Simulation summary

Formula & System & Functional & Remark & Result \\
\hline
Si$_{4}$O$_{5}$N$_{2}$/Si(001) & Si atom (bonded to 1 H at 1.50 Å, 3 O at 1.73 to 1.76 Å and 1 N at 1.82 Å; bonded to the added H; 3.1 Å into the amorphous Si4O5N2 from the interface) at interstitial H (charge -1; 4.2 Å into the amorphous Si4O5N2 from the interface) in a stack & PBEsol ΔSCF on HSE06 geometries & atoms' shifts narrowly missed their lab check; one small model of the interface; the frozen core made Si's shifts 12% too large in test molecules & core-level Si 2p binding-energy shift (relative to the same atom without the defect) -1.76 eV; initial-state part of the Si 2p shift (relative to the same atom without the defect) -1.63 eV; final-state (screening) part of the Si 2p shift (relative to the same atom without the defect) -0.13 eV \\
SiO2 on Si(001) & Si atom (bonded to 4 O at 1.61 to 1.63 Å; 5.3 Å into the amorphous SiO2 from the interface) in a stack & r2SCAN ΔSCF on HSE06 geometries & atoms' shifts narrowly missed their lab check; one small model of the interface; the frozen core made Si's shifts 12% too large in test molecules; includes this model's interface dipole & core-level Si 2p binding-energy shift (relative to the mean line inside the Si) 4.25 eV \\